Computed values

With r²SCAN, we obtain for a Zn atom (bonded to 4 O; to 3 O without the defect; 3.43 Å from the defect) at interstitial H (charge +1; as a hydroxyl; nearest metals Ga at 2.3 Å, Zn at 2.5 Å, In at 2.6 Å, Ga at 2.8 Å and Zn at 3.4 Å) in amorphous InGaZnO4 of low density (5.24 g/cm³) (remark: such values missed their lab check; a learned potential made the glass; includes a lasting rearrangement of the glass; the sign means little, as η is near 1) a ⁶⁷Zn C_Q of -26.4 MHz and an asymmetry parameter η of the electric field gradient tensor of 0.91.